First-principles data

Formula & Symmetry & Case & Method & Remark & Computed band gap [eV] & lab value \\
\hline
Ti$_{3}$Ru$_{3}$Ni$_{2}$Al$_{2}$ & Amm2 & - & HSEsol & - & 0.00 & - \\
FePt$_{2}$Ni$_{6}$ & C2/m & (0 0 1) face, 14.4 Å slab & PBEsol+DMFT & - & 0.00 & - \\
BaSrZn$_{2}$SiSn & P3m1 & (11$\bar{2}$0) face, 8.9 Å slab & PBEsol & - & 0.29 & - \\
Sr2PbO4-type manganese orthogermanate & - & (0 1 0) face, 9.3 Å slab & HSE06 & not the ground state & 1.89 & - \\
HfZrVN$_{3}$ & Imm2 & - & r²SCAN & - & 0.00 & - \\
YbCu$_{2}$Si$_{2}$ & I4/mmm & - & PBEsol & - & 0.00 & band gap = 0 eV (ThCr2Si2 type, a metal, no gap) \\
CsAcCl$_{4}$ & Fd$\bar{3}$m & - & PBEsol & - & 3.61 & - \\
Mo3Ru2Ni & P-6m2 & (11-20) surface, 8.2 Å film & PBEsol & - & 0.00 & - \\